First-principles data

At the DFT-PBEsol level, a sheet of Ta2PdSe6 shows an electron work function of 5.14 eV.
At the SCAN level, ZnCoOTe (space group P3m1, No. 156) shows a theoretical electronic band gap of 0.00 eV.
At the DFT (LDA) level, AlGa (space group Cmmm, No. 65) shows an atomic volume of 16.7 A^3/atom.
At the PBE+D3(BJ) level, CuAu-I ordered GaInAs$_2$ (remark: without LO-TO splitting) shows a top zone-centre optical mode of 239 1/cm.